Task: estimate the DD-PBE0 on HSE06 geometries result for Al_N in aluminum nitride (charge +3, spin 1/2, about C1 symmetry, nucleus: Al with 4 N at 1.84 to 1.90 Å, 4.57 Å from the atom with the most spin) (remark: this charge is never the stable one; the isotropic part lacks core polarization).
Answer: isotropic component of the aluminum-27 hyperfine interaction 17.1 MHz and ²⁷Al anisotropic hyperfine constant b (A∥ = a + 2b) 1.42 MHz

Q: What does PBEsol on HSE06 geometries give for Cr_Al in α-alumina (charge 0, spin 3/2, about C3 symmetry, nucleus: Al with 6 O at 1.85 to 1.99 Å, 2.64 Å from the atom with the most spin) (remark: the isotropic part lacks core polarization)?
A: The isotropic component of the aluminum-27 hyperfine interaction is 1.23 MHz and the ²⁷Al anisotropic hyperfine constant b (A∥ = a + 2b) is 0.95 MHz.